DFT results

At the DFT-HSE06 level, the Ag_i defect in SrTiO glass (atomic ratio Sr:Ti:O = 20:20:60) (mean over sites) (remark: this method failed its lab check; a learned potential made the glass; only 3 of 6 sites gave a value) shows an effective Hubbard correlation energy U of the defect in the +2 charge state of 0.26 eV. At the DFT-HSE06 level, the Si_O defect in InGaZnO glass (atomic ratio In:Ga:Zn:O = 14.3:14.3:14.3:57.1) (mean over sites) (remark: this method failed its lab check; a learned potential made the glass; only 1 of 6 sites gave a value) shows an effective Hubbard correlation energy U of the defect in the -1 charge state of -0.99 eV. According to DFT-HSE06, the Co_i defect in ZnSnO glass (atomic ratio Zn:Sn:O = 20:20:60) (mean over sites) (remark: this method failed its lab check; a learned potential made the glass) has an effective Hubbard correlation energy U of the defect in the +3 charge state of 1.03 eV. At the DFT-HSE06 level, the V_N defect in SiNO glass (atomic ratio Si:N:O = 40:40:20) (mean over sites) (remark: this method failed its lab check in oxides; a learned potential made the glass) shows an effective Hubbard correlation energy U of the defect in the 0 charge state of 0.31 eV. According to DFT-HSE06, the C_i defect in GeO glass (atomic ratio Ge:O = 33.3:66.7) (mean over sites) (remark: this method failed its lab check; a learned potential made the glass; only 2 of 6 sites gave a value) has an effective Hubbard correlation energy U of the defect in the 0 charge state of 3.00 eV. At the DFT-HSE06 level, interstitial C in amorphous Si3N4 (mean over sites) (remark: this method failed its lab check in oxides; a learned potential made the glass; only 1 of 6 sites gave a value) shows an effective Hubbard correlation energy U of the defect in the +2 charge state of 2.79 eV. According to DFT-HSE06, the Co_Nb defect in NbO glass (atomic ratio Nb:O = 28.6:71.4) (mean over sites) (remark: this method failed its lab check; a learned potential made the glass; only 1 of 6 sites gave a value) has an effective Hubbard correlation energy U of the defect in the -3 charge state of 2.62 eV. At the DFT-HSE06 level, Ru on Hf's site in amorphous Hf2Si2O5N2 (mean over sites) (remark: this method failed its lab check in oxides; a learned potential made the glass) shows an effective Hubbard correlation energy U of the defect in the 0 charge state of 1.05 eV and an effective Hubbard correlation energy U of the defect in the -1 charge state of 1.14 eV. According to DFT-HSE06, Rh on Hf's site in amorphous HfO2 (mean over sites) (remark: this method failed its lab check; a learned potential made the glass) has an effective Hubbard correlation energy U of the defect in the -1 charge state of 1.36 eV and an effective Hubbard correlation energy U of the defect in the -2 charge state of 0.74 eV. At the DFT-HSE06 level, the Ir_Al defect in AlN glass (atomic ratio Al:N = 50:50) (mean over sites) (remark: this method failed its lab check in oxides; a learned potential made the glass) shows an effective Hubbard correlation energy U of the defect in the +1 charge state of 0.71 eV, an effective Hubbard correlation energy U of the defect in the 0 charge state of 0.97 eV and an effective Hubbard correlation energy U of the defect in the -1 charge state of 0.23 eV. According to DFT-HSE06, interstitial Cu in amorphous Al3O3N (mean over sites) (remark: this method failed its lab check in oxides; a learned potential made the glass) has an effective Hubbard correlation energy U of the defect in the +1 charge state of 2.76 eV and an effective Hubbard correlation energy U of the defect in the 0 charge state of -0.37 eV.